DFT results

formula  space group  functional  result
La₃MgBi₅  P6₃/mcm, No. 193  r2SCAN+rVV10  average vibrational frequency of the lanthanum atoms 91 cm^-1; average vibrational frequency of the magnesium atoms 173 cm^-1; average vibrational frequency of the bismuth atoms 69 cm^-1
TaNbV₂O₆  R3, No. 146  r2SCAN+U  average vibrational frequency of the tantalum atoms 163 cm^-1; average vibrational frequency of the niobium atoms 208 cm^-1; average vibrational frequency of the vanadium atoms 254 cm^-1; average vibrational frequency of the oxygen atoms 435 cm^-1
BaZnOTe  P63mc  r2SCAN+rVV10  average vibrational frequency of the barium atoms 94 cm^-1; average vibrational frequency of the zinc atoms 152 cm^-1; average vibrational frequency of the oxygen atoms 350 cm^-1; average vibrational frequency of the tellurium atoms 101 cm^-1
infinite-layer SrCuO2  P4/mmm  r2SCAN  average vibrational frequency of the strontium atoms 151 cm^-1; average vibrational frequency of the copper atoms 211 cm^-1; average vibrational frequency of the oxygen atoms 348 cm^-1
Ti₃Rh₅  Pbam, No. 55  r2SCAN  average vibrational frequency of the titanium atoms 218 cm^-1; average vibrational frequency of the rhodium atoms 150 cm^-1
CaNi2TeO6  R3  r2SCAN+U  average vibrational frequency of the calcium atoms 242 cm^-1; average vibrational frequency of the nickel atoms 215 cm^-1; average vibrational frequency of the tellurium atoms 257 cm^-1; average vibrational frequency of the oxygen atoms 457 cm^-1
Ni2FeAsO6  R3  r2SCAN+U  average vibrational frequency of the nickel atoms 239 cm^-1; average vibrational frequency of the iron atoms 241 cm^-1; average vibrational frequency of the arsenic atoms 302 cm^-1; average vibrational frequency of the oxygen atoms 478 cm^-1
lithium hexafluorophosphate  R3̄, No. 148  r2SCAN  average vibrational frequency of the lithium atoms 303 cm^-1; average vibrational frequency of the phosphorus atoms 627 cm^-1; average vibrational frequency of the fluorine atoms 394 cm^-1